Computed values

an N vacancy in a stack of monoclinic HfO2(010) between TiN(001) electrodes with 3.7 more O per nm² (4.2 Å deep in the electrode from interface 1, site with 6 Ti nearest neighbours, areal density 9.4×10¹³ cm⁻²) was studied in LAK (remark: one site in one model; includes a wider rearrangement of the stack; not checked against measurements), where its defect formation energy for electrons exchanged with the electrode Fermi level, with respect to N2 molecules equals 2.54 eV.